{"formula": "Bi adatom defect in free-standing monolayer h-BN", "xc": "HSE06", "remark": "such sites, shapes and spins missed their lab check", "net Bader charge of Bi in the -1 charge state [e]": -0.42}